DFT results

Calculations on a neutral gallium-site vacancy (site 1 of 2) in In4Ga3AlP8 (Cm, #8) (32-atom host supercell) with PBEsol+D3(BJ) (remark: doubtful: the moment doesn't fit the electron count, so bands are partly filled on this k-mesh) yield a net spin moment of the cell of 0.844 μB and a largest spin moment on one atom of 0.191 μB. With r²SCAN, we obtain for a neutral antimony-site vacancy in LiMnSb (P4/nmm, #129) (24-atom host supercell) a mean outward shift of the defect site's first shell of neighbours of -0.128 Å and a largest shift of a host atom of 0.276 Å. With PET-OMat-S (machine-learned potential), we obtain for a neutral hafnium-site vacancy in HfTiMo2N4 (C2/m, #12) (relative to the pure elements, supercell of 32 atoms) a formation energy of 2.14 eV. With PBEsol, we obtain for Co2Ni2Cu3 (C2/m, #12) a density of states within about 0.4 eV of the Fermi level of 0.933 states/eV per atom, a spin polarisation near the Fermi level of -58.69 % and a largest spin moment on one atom of 1.584 μB. With PBEsol, we obtain for Au3In3Sb (R-3, #148) a density of states within about 0.4 eV of the Fermi level of 0.370 states/eV per atom. With PBEsol, we obtain for a neutral Al interstitial in In3Al2NP4 (Cm) (30-atom cell) a theoretical widest gap near the Fermi level of 0.435 eV and a theoretical gap between filled and empty levels of 0.000 eV. With r2SCAN+rVV10, we obtain for a neutral molybdenum-on-lanthanum antisite defect in La2MoO6 (P21/c, #14) (relative to the pure elements, supercell of 36 atoms) (remark: doubtful: it includes the strain energy of another functional's geometry) a formation energy of 6.80 eV. Calculations on the (0001) surface plane of SrAg2S2 (P-3m1, #164) (13.8 Å thick) with HSE06 yield a theoretical band gap of 1.85 eV.